SnC2O4 (C2/c); r²SCAN+rVV10; single-crystal elastic constant C46: 8.5 GPa
SrFeAl11 (C2/m); r²SCAN; single-crystal elastic constant C11: 155 GPa; single-crystal elastic constant C12: 42.6 GPa; single-crystal elastic constant C13: 52.9 GPa; single-crystal elastic constant C22: 150 GPa; single-crystal elastic constant C23: 55.8 GPa; single-crystal elastic constant C33: 96.4 GPa
ScNiRuSi2 (I-4m2); r²SCAN; single-crystal elastic constant C11: 258 GPa; single-crystal elastic constant C12: 139 GPa; single-crystal elastic constant C13: 107 GPa; single-crystal elastic constant C33: 299 GPa; single-crystal elastic constant C44: 84.3 GPa; single-crystal elastic constant C66: 123 GPa
Mn4Fe3Ga2 (P-1); r²SCAN; single-crystal elastic constant C11: 209 GPa; single-crystal elastic constant C12: 31.8 GPa; single-crystal elastic constant C13: 63.1 GPa; single-crystal elastic constant C22: 229 GPa; single-crystal elastic constant C23: 48.6 GPa; single-crystal elastic constant C33: 215 GPa
MgAl2Te4 (I-42m); r²SCAN+rVV10; single-crystal elastic constant C11: 52.1 GPa; single-crystal elastic constant C12: 37.6 GPa; single-crystal elastic constant C13: 22.1 GPa; single-crystal elastic constant C33: 43.0 GPa; single-crystal elastic constant C44: 19.5 GPa; single-crystal elastic constant C66: 33.8 GPa
La6Y5Mg (Immm); r²SCAN; single-crystal elastic constant C44: 30.9 GPa; single-crystal elastic constant C55: 24.3 GPa; single-crystal elastic constant C66: 32.0 GPa
AuIrS4 (P2/m); r²SCAN; single-crystal elastic constant C11: 111 GPa; single-crystal elastic constant C12: 54.7 GPa; single-crystal elastic constant C13: 12.9 GPa; single-crystal elastic constant C22: 220 GPa; single-crystal elastic constant C23: 40.4 GPa; single-crystal elastic constant C33: 129 GPa
YScNi2Al (Imm2); r²SCAN; single-crystal elastic constant C44: 20.7 GPa; single-crystal elastic constant C55: 37.4 GPa; single-crystal elastic constant C66: 62.7 GPa
Sc4CS (Imma); r²SCAN; single-crystal elastic constant C44: 60.3 GPa; single-crystal elastic constant C55: 59.0 GPa; single-crystal elastic constant C66: 29.8 GPa
C12H8O3S (P-1); r²SCAN+rVV10; single-crystal elastic constant C44: 7.2 GPa; single-crystal elastic constant C55: 0.4 GPa; single-crystal elastic constant C66: 6.2 GPa; single-crystal elastic constant C14: 1.1 GPa; single-crystal elastic constant C15: 0.9 GPa; single-crystal elastic constant C16: 0.8 GPa
Ba3IrO6 (C2/m); r²SCAN (remark: elastically unstable); single-crystal elastic constant C11: 160 GPa; single-crystal elastic constant C12: 56.4 GPa; single-crystal elastic constant C13: 81.4 GPa; single-crystal elastic constant C22: 145 GPa; single-crystal elastic constant C23: 89.8 GPa; single-crystal elastic constant C33: 131 GPa
antiperovskite Sr3PN (Pm-3m); r²SCAN+rVV10; single-crystal elastic constant C11: 132 GPa; single-crystal elastic constant C12: 17.2 GPa; single-crystal elastic constant C44: 37.1 GPa
Mg4Pd3Ag (R-3m); r²SCAN; single-crystal elastic constant C11: 156 GPa; single-crystal elastic constant C12: 71.6 GPa; single-crystal elastic constant C13: 55.7 GPa; single-crystal elastic constant C33: 170 GPa; single-crystal elastic constant C44: 27.3 GPa; single-crystal elastic constant C14: -21.0 GPa
LaZrSbO6 (P-31c); r²SCAN; single-crystal elastic constant C11: 257 GPa; single-crystal elastic constant C12: 129 GPa; single-crystal elastic constant C13: 94.4 GPa; single-crystal elastic constant C33: 149 GPa; single-crystal elastic constant C44: 58.1 GPa; single-crystal elastic constant C15: 19.4 GPa
AgRhTe4 (P2/m); r²SCAN+rVV10; single-crystal elastic constant C11: 66.5 GPa; single-crystal elastic constant C12: 32.4 GPa; single-crystal elastic constant C13: 17.6 GPa; single-crystal elastic constant C22: 119 GPa; single-crystal elastic constant C23: 24.8 GPa; single-crystal elastic constant C33: 68.6 GPa
La4FeGa3O12 (P-1); r²SCAN+U; single-crystal elastic constant C44: 99.3 GPa; single-crystal elastic constant C55: 101 GPa; single-crystal elastic constant C66: 75.7 GPa; single-crystal elastic constant C14: -0.5 GPa; single-crystal elastic constant C15: 0.2 GPa; single-crystal elastic constant C16: 0.9 GPa
HfNbSnB (P-3m1); r²SCAN; single-crystal elastic constant C11: 213 GPa; single-crystal elastic constant C12: 52.1 GPa; single-crystal elastic constant C13: 109 GPa; single-crystal elastic constant C33: 240 GPa; single-crystal elastic constant C44: 99.2 GPa; single-crystal elastic constant C14: 1.1 GPa
Bi(SO3)F (P21/m); r²SCAN (remark: elastically unstable); single-crystal elastic constant C11: 68.0 GPa; single-crystal elastic constant C12: 7.5 GPa; single-crystal elastic constant C13: 8.0 GPa; single-crystal elastic constant C22: 135 GPa; single-crystal elastic constant C23: 14.5 GPa; single-crystal elastic constant C33: 75.5 GPa
Ag(BF4)2 (C2/m); r²SCAN+rVV10 (remark: elastically unstable); single-crystal elastic constant C46: -2.8 GPa
BiAlS (C2/m); r²SCAN+rVV10; single-crystal elastic constant C46: 2.5 GPa
CuPO3F (P-1); r²SCAN; single-crystal elastic constant C45: -1.8 GPa; single-crystal elastic constant C46: 0.4 GPa; single-crystal elastic constant C56: -5.6 GPa
ScHf2Zn3 (P4/mmm); r²SCAN; single-crystal elastic constant C11: 139 GPa; single-crystal elastic constant C12: 92.7 GPa; single-crystal elastic constant C13: 94.3 GPa; single-crystal elastic constant C33: 138 GPa; single-crystal elastic constant C44: 83.9 GPa; single-crystal elastic constant C66: 82.6 GPa
NiVO4 (Cm); r²SCAN+U; single-crystal elastic constant C11: 229 GPa; single-crystal elastic constant C12: 88.3 GPa; single-crystal elastic constant C13: 84.8 GPa; single-crystal elastic constant C22: 229 GPa; single-crystal elastic constant C23: 84.3 GPa; single-crystal elastic constant C33: 257 GPa
V6MnIn (Pm-3); r²SCAN; single-crystal elastic constant C11: 299 GPa; single-crystal elastic constant C12: 84.8 GPa; single-crystal elastic constant C44: 74.5 GPa